First-principles data

RPBE on r²SCAN geometries run on Re [#194], Sn diffusion by exchange with a vacancy, on the Re sublattice, in a pair with one Re vacancy (remark: the same calculation in r2SCAN missed its lab check on differences between solutes) finished: activation energy of diffusion with equilibrium vacancies = 4.48 eV, activation energy of diffusion at a fixed vacancy concentration = 1.35 eV
optB86b-vdW on r²SCAN geometries run on V2N [#162], Cd diffusion by exchange with a vacancy, substitutional on the V site, paired with a V vacancy, chemical potentials limited by the elemental phases or spontaneous vacancy formation, competing compounds neglected (remark: the same calculation in r2SCAN missed its lab check; diffusion in real samples may be far faster) finished: activation energy of diffusion with equilibrium vacancies (V-rich) = 5.13 eV, activation energy of diffusion with equilibrium vacancies (N-rich) = 3.48 eV
PBEsol on r²SCAN geometries run on Ta2C [#164], Sn diffusion by exchange with a vacancy, substitutional on the Ta site, paired with a Ta vacancy, chemical potentials limited by the elemental phases or spontaneous vacancy formation, competing compounds neglected (remark: the same calculation in r2SCAN missed its lab check; diffusion in real samples may be far faster) finished: activation energy of diffusion with equilibrium vacancies (Ta-rich) = 8.75 eV, activation energy of diffusion with equilibrium vacancies (C-rich) = 7.75 eV
optB86b-vdW on r²SCAN geometries run on TiSi [#62], Ta diffusion by exchange with a vacancy, replacing titanium, paired with a titanium vacancy, axes b < c < a, rich limits from the pure elements or spontaneous vacancy formation, competing compounds not considered (remark: the same calculation in r2SCAN missed its lab check; diffusion in real samples may be far faster) finished: activation energy of diffusion with equilibrium vacancies (Ti-rich) = 7.02 eV, activation energy of diffusion with equilibrium vacancies (Si-rich) = 5.48 eV